Calculated properties

Formula & Symmetry & Case & Method & Remark & Result \\
\hline
AgBi4F13 & I-4 & hole carriers & HSE06 + spin-orbit coupling & The holes are so heavy that they may hop rather than move in bands, which the calculation assumes & thermoelectric power at 600 K and a carrier density of 1e+18 cm⁻³ 812 μV K⁻¹; thermoelectric power at 600 K and a carrier density of 1e+19 cm⁻³ 613 μV K⁻¹; thermoelectric power at 600 K and a carrier density of 1e+20 cm⁻³ 414 μV K⁻¹; thermoelectric power at 600 K and a carrier density of 1e+21 cm⁻³ 211 μV K⁻¹ \\
LiH4IO6·H2O & P-1 & free carriers (electrons) & HSE06 + spin-orbit coupling & - & thermoelectric power at 900 K and a carrier density of 1e+18 cm⁻³ -608 μV K⁻¹; thermoelectric power at 900 K and a carrier density of 1e+19 cm⁻³ -410 μV K⁻¹; thermoelectric power at 900 K and a carrier density of 1e+20 cm⁻³ -219 μV K⁻¹; thermoelectric power at 900 K and a carrier density of 1e+21 cm⁻³ -65 μV K⁻¹ \\